Calculated properties

Formula, Symmetry, Case, Method, Remark, Result
amorphous phase of In-Ga-Zn-O with 4:2:3 cation stoichiometry, -, "O atom (bonded to 2 In and 1 Ga; 2.90 Å from the defect) at an O vacancy holding two H (charge 0; as two H on metals; the missing O was bonded to 3 In; nearest metals In at 1.9 Å, In at 2.2 Å, In at 2.3 Å, Zn at 2.9 Å and Zn at 3.2 Å)", HSE06 on r2SCAN geometries, such values missed their lab check; a learned potential made the glass, C_Q(¹⁷O) 3.64 MHz
decomposition of adsorbed BH2N(C(CH3)(NCH(CH3)2))(CH(CH3)2) to adsorbed BHN(C(CH3)(NCH(CH3)2))(CH(CH3)2) and adsorbed H on Cu(111), -, -, rev-vdW-DF2, not checked against measurements, reaction energy at infinite separation of the adsorbed species 0.33 eV
gas-phase dissociative electron attachment e⁻ + AlH(NHMe) → Al(NHMe) + H⁻, -, -, ωB97M-V//ωB97X-D3(BJ), not checked against measurements, "Eth (thermochemical, 0 K) 0.88 eV"
gas-phase electron-impact dissociative ionization TaFCl + e⁻ → Cl⁺ + TaF + 2e⁻, -, -, CCSD(T)//ωB97X-D3(BJ), not checked against measurements; a ground state's spin is unsure; spin-contaminated, "Eth (thermochemical, 0 K) 17.75 eV"
hexagonal Lu5Sn3, P63/mcm, r2SCAN-relaxed structure, LAK, -, areal ballistic conductance for transport normal to the (0001) plane 0.215 ×10¹⁵ S/m²; areal ballistic conductance for transport normal to the (10-10) plane 0.184 ×10¹⁵ S/m²; areal ballistic conductance for transport normal to the (11-20) plane 0.186 ×10¹⁵ S/m²; areal ballistic conductance for transport normal to the (10-11) plane 0.209 ×10¹⁵ S/m²
amorphous phase of In-Ga-Zn-O with 2:1:1 cation stoichiometry, -, "O atom (bonded to 2 In and 1 Ga at 1.83 to 2.16 Å) (the higher in coupling of 2 such), quenched structure 5, no defects", DFT-r2SCAN, such values missed their lab check; a learned potential made the glass, C_Q(¹⁷O) 5.49 MHz; η (EFG) 0.72
amorphous SiO2 with 4.1 OH per nm², -, "reaction O-[C3H9Si]* + HfI4 → O-HfI3* + [C3H9Si]I at a full inhibitor layer of (dimethylamino)trimethylsilane (bound by SiMe3(NMe2) + H* → SiC3H9* + C2H7N; 2.8 per nm²), 1.45 nm² cell, gas at 10 Pa", transition-state theory on r2SCAN+rVV10, not checked against measurements; one patch of a glass that a learned potential made; the slab has a lower form; with estimated vibrations, "log10 of the net turnover frequency in s⁻¹ at 150 °C, neglecting competing reactions -20.0; log10 of the net turnover frequency in s⁻¹ at 250 °C, neglecting competing reactions -16.4; log10 of the net turnover frequency in s⁻¹ at 350 °C, neglecting competing reactions -13.9"
gas-phase dissociative ionization e⁻ + GaMe2(nPr) → GaMe2⁺ + nPr + 2 e⁻, -, -, B2GP-PLYP-D3(BJ)//ωB97X-D3(BJ), not checked against measurements, "Eth (thermochemical, 0 K) 8.90 eV"
CHCHCCHCHC(ads) → CCHCHCCHC(ads) + H(ads) on the Ni(111) surface, -, -, optB88-vdW//rev-vdW-DF2, the same calculation in rev-vdW-DF2 missed its lab check, activation energy from the adsorbed reactant 0.63 eV
polar orthorhombic (Pca21) HfO2 with Ti on 18.8% of the cation sites, -, "stress-free, one quasi-random Hf26Ti6O64 cell", DFT-r2SCAN, not checked against measurements, one third of the trace of the optical dielectric tensor 5.06
the gas-phase reaction Al(N(CH3)2)2(dmap) → Al(N(CH3)2)(dmap) + N(CH3)2, -, dmap: 1-dimethylamino-2-propoxide, a collision-limit estimate on CCSD(T)//PBE0-D3(BJ) with Lindemann falloff, not checked against measurements, "log k upper limit (base 10, k in s⁻¹) at 300 °C and 100 Pa N2 -16.0"
bare Co(0001), -, "ordered monolayer of the sulfonic acid C18H38O3S (R-SO3H → RSO3* + ½ H2, R = octadecyl), 3.81 molecules per nm², 1 per cell", rev-vdW-DF2, this kind of calculation missed its lab check, "SAM thickness (uncoated surface's top atom to molecules' top atom, H atoms excluded) 17.5 angstrom"